DFT results

Formula & Symmetry & Case & Method & Remark & Substitution energy E$_{sub}$ [eV] \\
\hline
Sn$_{2}$Si$_{3}$C$_{4}$Ge & Cm & nitrogen atom occupying a carbon lattice site ($\mathrm{N_{C}}$) (site 3 of 4), 1 of 12 replaced & SevenNet-0 (machine-learned potential) & - & -1.0 \\
Zn2SiO4 & I-42d & Ag substituting for Zn, 1 in 8 & PBE+D3 & doubtful: it includes the strain energy of another functional's geometry & 3.8 \\
cubic strontium titanium trioxide & - & bismuth atom occupying a strontium lattice site ($\mathrm{Bi_{Sr}}$), 1 of 8 replaced & RPBE & doubtful: it includes the strain energy of another functional's geometry & 5.6 \\
ZnCd3O4 & P-43m & Al substituting for Zn, 1 in 4 & r2SCAN+D4 & doubtful: it includes the strain energy of another functional's geometry & -4.4 \\